Gd3Nb4O3 (Pm, no. 6)
functional: r²SCAN
formation energy per atom: -1.77 eV atom⁻¹

Ga2RuOS2 (Pbcm, no. 57)
functional: r2SCAN+rVV10
formation energy per atom: -0.99 eV atom⁻¹

NiGaO3 (Ibca, no. 73)
functional: r2SCAN+U
formation energy per atom: -1.52 eV atom⁻¹

Fe9Ni2Ir5 (P4/mmm, no. 123)
functional: r²SCAN
formation energy per atom: -0.11 eV atom⁻¹

LaCo2AlO5 (P1)
functional: r2SCAN+U
formation energy per atom: -2.55 eV atom⁻¹

Nb4Si (P21/m)
functional: r²SCAN
formation energy per atom: -0.39 eV atom⁻¹

Ba2FeN2 (C2/m)
functional: r²SCAN
formation energy per atom: -0.65 eV atom⁻¹

CuMgMo2N3 (Pm, no. 6)
functional: r²SCAN
formation energy per atom: -0.72 eV atom⁻¹

ordered Sc0.2In0.8N (Pm, no. 6)
functional: r²SCAN
formation energy per atom: -0.44 eV atom⁻¹

Sc6CoSb2 (P-62m, no. 189)
functional: PBEsol
formation energy per atom: -0.65 eV atom⁻¹

Cu2RhIrRe2S8 (I-4, no. 82)
functional: HSE06
formation energy per atom: -0.61 eV atom⁻¹

YRuSiO6 (P-31c, no. 163)
functional: r²SCAN
formation energy per atom: -2.51 eV atom⁻¹

LiMgTiSbO6 (R3, no. 146)
functional: r2SCAN+U
formation energy per atom: -2.57 eV atom⁻¹

Cr3BO6 (Pnma, no. 62)
functional: r2SCAN+U
formation energy per atom: -2.44 eV atom⁻¹

IrO3F (P-1)
functional: r2SCAN+rVV10
formation energy per atom: -0.86 eV atom⁻¹

CoZr3S6 (Cm, no. 8)
functional: r²SCAN
formation energy per atom: -1.58 eV atom⁻¹

CsBa3V7RuAs8 (C2, no. 5)
functional: r²SCAN
formation energy per atom: -0.77 eV atom⁻¹

TaReOs (I4mm, no. 107)
functional: r²SCAN
formation energy per atom: 0.01 eV atom⁻¹

HfZn2 (P63/mmc)
functional: r²SCAN
formation energy per atom: -0.29 eV atom⁻¹

ScCr6IrTe12 (P-31m, no. 162)
functional: r²SCAN
formation energy per atom: -0.52 eV atom⁻¹

Ca4NiO5 (Pmc2_1, no. 26)
functional: HSE06
formation energy per atom: -2.65 eV atom⁻¹

CoHf2O5 (P6_3/mmc, no. 194)
functional: r2SCAN+U
formation energy per atom: -3.06 eV atom⁻¹

BaNi2HfO6 (Cm, no. 8)
functional: r2SCAN+U
formation energy per atom: -2.31 eV atom⁻¹

Co3S4 (Fd-3m, no. 227)
functional: r²SCAN
formation energy per atom: -0.54 eV atom⁻¹
lab value: formation enthalpy = -359.2 kJ/mol (298 K)